Computed values

We ran PBEsol on monoclinic VTiHfWO8 (P2) and found that its crystallographic density D_x is 6.674 g/cm^3, its average distance from each atom to its closest neighbor is 1.939 Å, its cell parameter a is 5.476 Å, its b is 5.474 Å, its unit-cell parameter c is 5.577 Å and its angle β between the conventional lattice vectors a and c is 118.7 degrees.
We ran PBEsol on trigonal TiGe3O8 (P3m1) and found that its crystallographic density D_x is 2.509 g/cm^3 and its average distance from Ti to its 4 nearest neighbors is 1.787 Å.
We ran r²SCAN on monoclinic Al6PAs5 (Pm) and found that its crystallographic density D_x is 3.498 g/cm^3, its average distance from each atom to its closest neighbor is 2.428 Å, its cell parameter a is 6.907 Å, its b is 3.991 Å, its unit-cell parameter c is 9.770 Å and its angle β between the conventional lattice vectors a and c is 90.03 degrees.
We ran PBEsol on monoclinic Al2GaInO6 (Cm) and found that its crystallographic density D_x is 5.128 g/cm^3, its average distance from each atom to its closest neighbor is 1.851 Å, its cell parameter a is 12.35 Å, its b is 3.074 Å, its unit-cell parameter c is 5.857 Å and its angle β between the conventional lattice vectors a and c is 102.9 degrees.
We ran PBEsol on Ga4LuIn3O12 (R3) and found that its crystallographic density D_x is 7.075 g/cm^3, its average distance from each atom to its closest neighbor is 2.006 Å, its cell parameter a is 5.364 Å, its unit-cell parameter c is 27.98 Å, its average distance from Lu to its 6 nearest neighbors is 2.254 Å and its average distance from In to its 6 nearest neighbors is 2.188 Å.
When monoclinic GaAlInSc3N6 (Cm) is calculated with PBEsol, the crystallographic density D_x is 5.594 g/cm^3, the average distance from each atom to its closest neighbor is 2.151 Å, the cell parameter a is 16.04 Å, the b is 3.119 Å, the unit-cell parameter c is 5.420 Å and the angle β between the conventional lattice vectors a and c is 109.6 degrees.
When monoclinic AlGaIn2Sb3As (Pm) is calculated with LDA, the crystallographic density D_x is 5.420 g/cm^3, the average distance from each atom to its closest neighbor is 2.610 Å, the cell parameter a is 7.554 Å, the b is 4.357 Å, the unit-cell parameter c is 14.49 Å and the angle β between the conventional lattice vectors a and c is 100.0 degrees.
We ran PBEsol on tetragonal GaAlIn2Sb4 (I-4) and found that its crystallographic density D_x is 5.340 g/cm^3, its average distance from each atom to its closest neighbor is 2.698 Å, its cell parameter a is 6.332 Å, its unit-cell parameter c is 12.62 Å, its average distance from Ga to its 4 nearest neighbors is 2.655 Å and its average distance from Al to its 4 nearest neighbors is 2.672 Å.
When L12 PtPd3 is calculated with PBE, the crystallographic density D_x is 13.93 g/cm^3, the average distance from each atom to its closest neighbor is 2.788 Å, the cell parameter a is 3.943 Å, the average distance from Pd to its 12 nearest neighbors is 2.788 Å and the average distance from Pt to its 12 nearest neighbors is 2.788 Å.
We ran PBE on LuSc3S4 (Pm-3m) and found that its crystallographic density D_x is 4.977 g/cm^3, its average distance from each atom to its closest neighbor is 2.634 Å, its cell parameter a is 5.268 Å, its average distance from Sc to its 6 nearest neighbors is 2.634 Å and its average distance from Lu to its 6 nearest neighbors is 2.634 Å.
When MgZnCd4O6 (P3m1) is calculated with PBE, the crystallographic density D_x is 5.740 g/cm^3, the average distance from each atom to its closest neighbor is 2.102 Å, the cell parameter a is 3.507 Å, the unit-cell parameter c is 17.25 Å, the average distance from Zn to its 4 nearest neighbors is 2.063 Å and the average distance from Cd to its 4 nearest neighbors is 2.200 Å.
We ran r²SCAN on triclinic W3NbTa2C5 (P1) and found that its crystallographic density D_x is 13.88 g/cm^3, its average distance from each atom to its closest neighbor is 2.131 Å, its cell parameter a is 5.359 Å, its b is 5.407 Å, its unit-cell parameter c is 5.413 Å and its average distance from Nb to its 5 nearest neighbors is 2.220 Å.
When Ba2TiSnO6 (Fm-3m) is calculated with LDA, the crystallographic density D_x is 6.905 g/cm^3, the average distance from each atom to its closest neighbor is 2.144 Å, the cell parameter a is 8.025 Å, the average distance from Sn to its 6 nearest neighbors is 2.053 Å and the average distance from Ti to its 6 nearest neighbors is 1.959 Å.
When monoclinic Al2Sc3YN6 (C2) is calculated with PBE, the crystallographic density D_x is 4.485 g/cm^3, the average distance from each atom to its closest neighbor is 2.139 Å, the cell parameter a is 5.534 Å, the b is 9.384 Å, the unit-cell parameter c is 5.526 Å and the angle β between the conventional lattice vectors a and c is 111.0 degrees.
We ran r²SCAN on monoclinic WMoTa4C2N4 (Cm) and found that its crystallographic density D_x is 13.20 g/cm^3, its average distance from each atom to its closest neighbor is 2.076 Å, its cell parameter a is 10.35 Å, its b is 5.779 Å, its unit-cell parameter c is 5.247 Å and its angle β between the conventional lattice vectors a and c is 119.7 degrees.
When tetragonal Cd4RbAs3 (P4/mmm) is calculated with PBE, the crystallographic density D_x is 5.605 g/cm^3, the average distance from each atom to its closest neighbor is 2.903 Å, the cell parameter a is 4.566 Å, the unit-cell parameter c is 10.80 Å and the average distance from Cd to its 5 nearest neighbors is 2.907 Å.
When rhombohedral Pt3Ba2O8 (R-3m) is calculated with LDA, the crystallographic density D_x is 8.309 g/cm^3, the average distance from each atom to its closest neighbor is 2.093 Å, the cell parameter a is 6.378 Å, the unit-cell parameter c is 16.81 Å and the average distance from Ba to its 6 nearest neighbors is 2.602 Å.
We ran PBE on triclinic SnSiGe2O8 (P-1) and found that its crystallographic density D_x is 5.834 g/cm^3, its average distance from each atom to its closest neighbor is 1.861 Å, its cell parameter a is 4.525 Å, its b is 5.361 Å, its unit-cell parameter c is 5.363 Å and its average distance from Sn to its 6 nearest neighbors is 2.051 Å.
We ran PBEsol on hexagonal ordered AlAs0.25P0.75 (P6_3mc) and found that its crystallographic density D_x is 2.720 g/cm^3, its average distance from each atom to its closest neighbor is 2.379 Å, its cell parameter a is 7.795 Å, its unit-cell parameter c is 6.399 Å, its average distance from As to its 4 nearest neighbors is 2.445 Å and its average distance from P to its 4 nearest neighbors is 2.373 Å.
When Ga2BAs3 (Cmc21) is calculated with PBEsol, the crystallographic density D_x is 5.364 g/cm^3, the average distance from each atom to its closest neighbor is 2.204 Å, the cell parameter a is 11.38 Å, the b is 6.567 Å, the unit-cell parameter c is 6.212 Å and the average distance from B to its 4 nearest neighbors is 2.095 Å.
We ran PBE+D3(BJ) on hexagonal Mo2WNbS8 (P-6m2) and found that its crystallographic density D_x is 5.688 g/cm^3, its average distance from each atom to its closest neighbor is 2.418 Å, its cell parameter a is 3.188 Å, its unit-cell parameter c is 24.05 Å, its average distance from W to its 6 nearest neighbors is 2.414 Å and its average distance from Nb to its 6 nearest neighbors is 2.443 Å.
We ran PBEsol on beta-GaInO3 and found that its crystallographic density D_x is 6.236 g/cm^3, its average distance from each atom to its closest neighbor is 1.903 Å, its cell parameter a is 13.00 Å, its b is 3.233 Å, its unit-cell parameter c is 6.022 Å and its angle β between the conventional lattice vectors a and c is 101.8 degrees.
We ran PBE on monoclinic Co2ZnCd2MgO6 (Cm) and found that its crystallographic density D_x is 5.388 g/cm^3, its average distance from each atom to its closest neighbor is 2.010 Å, its cell parameter a is 12.29 Å, its b is 3.365 Å, its unit-cell parameter c is 8.133 Å and its angle β between the conventional lattice vectors a and c is 104.4 degrees.
When tetragonal WMoCaSrO8 (I-4) is calculated with PBE, the crystallographic density D_x is 5.192 g/cm^3, the average distance from each atom to its closest neighbor is 1.916 Å, the cell parameter a is 5.386 Å, the unit-cell parameter c is 11.81 Å, the average distance from W to its 4 nearest neighbors is 1.799 Å and the average distance from Mo to its 4 nearest neighbors is 1.784 Å.